## MgNi2IrO6 (R3, #146), Pt(Ni) (site 1 of 2), 1 of 8 replaced
DFT-PBEsol results
remark: doubtful
substitutional energy: 1.41 eV

## Ag2HgSiS4 (Pmn21, #31)
PET-OMat-S (machine-learned potential) results
average volume per atom: 23.0 Å³ per atom

## (101)-oriented TiW2 surface (I4/mmm, #139), 11.9 Å thick film
DFT-r2SCAN results
N(E) within ~0.2 eV of EF: 0.796 states/eV per atom

## (11-20)-oriented LiCrSe2 surface (P-3m1, #164), 10.9 Å thick film
MS0 results
ionization potential: 5.41 eV